Calculated properties

In the lab, unstrained Nb2O5 (orthorhombic, Pbam) shows a band gap of 3.5 eV. LDA gives monoclinic Nb₂O₅ (P2₁/m, #11) ([100] axis strained by +2.4%, remaining dimensions unchanged) a computed lowest direct band-gap energy E_dir of 2.753 eV.

B3LYP predicts that tetragonal K₂SiBrI₅ (I4mm, #107) has a computed lowest direct band-gap energy E_dir of 1.228 eV.

PBE0@PBE predicts that AlYO3 (P3m1) has a computed lowest direct band-gap energy E_dir of 5.428 eV.

HSE06@PBE predicts that γ-Y2Si2O7 (P21/c) (-1.5% biaxial strain in the (001) plane) has a computed lowest direct band-gap energy E_dir of 6.953 eV.

PBE gives trigonal PbSi₅C₆ (P3m1, #156) (remark: doubtful: the gap is so narrow that the bands may be crossed or inverted) a computed lowest direct band-gap energy E_dir of 1.014 eV.

GW (G0W0 from LDA) predicts that Li2SnN2 (P-3m1) (+1.5% uniaxial strain along [0001]) has a computed lowest direct band-gap energy E_dir of 3.235 eV.

GW (G0W0 from PBE) gives monoclinic ordered Hf₀.₅Ti₀.₅S₂ (P2/m, #10) (remark: doubtful: the step to a band edge, which was taken from another method's bands, may not hold here) a computed lowest direct band-gap energy E_dir of 1.275 eV.

LDA gives monoclinic ordered W₀.₅Mo₀.₅Te₂ (Cm, #8) a computed lowest direct band-gap energy E_dir of 0.941 eV.

HSE06 gives monoclinic HfSiO₄ (P2, #3) a computed lowest direct band-gap energy E_dir of 6.366 eV.

r2SCAN predicts that cubic ScPb₂TaS₆ (Fm3̄m, #225) has a computed lowest direct band-gap energy E_dir of 0.432 eV.

PBEsol gives monoclinic ordered AlAs₀.₂₅Sb₀.₇₅ (Cm, #8) (-0.75% (010) biaxial strain) a computed lowest direct band-gap energy E_dir of 0.757 eV.

In experiments on HfO2 (phase not stated), the smallest direct gap is 5.9 eV. HSE06 gives HfO2 (Pa-3) a computed lowest direct band-gap energy E_dir of 5.979 eV.

HSE06@PBE gives trigonal ordered AlTe₀.₂₅Se₀.₅S₀.₂₅ (P3m1, #156) (at the lattice parameters of Ga₄TeSe₂S) a computed lowest direct band-gap energy E_dir of 2.004 eV.

In the lab, unstrained CaF2 (fluorite, Fm-3m) shows a smallest direct gap of 11.7 eV (single crystal, Γ15-Γ1 interband transition, above exciton peak, reflection spectra). GW (G0W0 from PBE) gives cubic CaF₂ (Fm3̄m, #225) (+1% (111) biaxial strain) a computed lowest direct band-gap energy E_dir of 11.18 eV.

PBE gives Cs2FCl (R-3m) (-1.2% biaxial strain in the (0001) plane) a computed lowest direct band-gap energy E_dir of 5.009 eV.

PBE0@PBE gives trigonal Lu₂Ge₂O₅ (P3̄m1, #164) (at a pressure of 8 GPa) a computed lowest direct band-gap energy E_dir of 2.309 eV.